Computed values

Cs$_2$Pb$_2$Cl$_3$Br$_3$ [Pmmm], +2.4% strain along the [010] axis, no transverse cell relaxation | SevenNet-0 (machine-learned potential) | energy relative to the unstrained cell: 2.976 meV/atom | uniaxial stress, positive in tension: 0.949 GPa